| Crystal | Symmetry | Case | Theory | E(0/-) - E_VBM [eV] | E_CBM - E(0/-) [eV] |
|---|---|---|---|---|---|
| Cd2Sn2SbP3 | C2, #5 | substitutional Al impurity at the Sn site (Al_Sn) | r²SCAN+rVV10 with HSE06 band edges | 0.03 | 0.78 |